Calculated properties

We ran r2SCAN ΔSCF on HSE06 geometries on a Ga atom (bonded to 3 N at 1.94 Å; 2.0 Å from the defect's centre; 6.0 Å into the Al0.25Ga0.75N from the interface at the Ga face (0001) of Al0.25Ga0.75N) at an N vacancy (charge +1; 6.1 Å into the Al0.25Ga0.75N from the interface at the N face (000-1) of Al0.25Ga0.75N) in a stack of Al2O3/Al0.25Ga0.75N(0001) (remark: atoms' shifts narrowly missed their lab check; one small model of the interface; the glass has partly ordered) and found that its Ga 2p core-level shift relative to the mean binding energy inside defect-free Al0.25Ga0.75N is 0.58 eV.

We ran HSE06 ΔSCF on r2SCAN geometries on a random atom in amorphous phase of In-Ga-Zn-O with 2:1:3 cation stoichiometry (defect-free) (remark: not checked against measurements; a learned potential made the glass) and found that its mean Ga 2p core-level binding-energy shift over 4 sites (relative to the Ga mean in the defect-free film) is 0.05 eV, its Ga 2p binding energy minus its mean over Ga atoms in the defect-free film, lowest of 4 sites is -0.11 eV, its Ga 2p core-level binding energy shift relative to the Ga average in the defect-free film (maximum over 4 sites) is 0.18 eV, its Ga 2p ΔBE spread (1σ over 4 sites) is 0.12 eV, its mean In 3d core-level binding-energy shift over 4 sites (relative to the In mean in the defect-free film) is 0.11 eV and its In 3d binding energy minus its mean over In atoms in the defect-free film, lowest of 4 sites is -0.25 eV.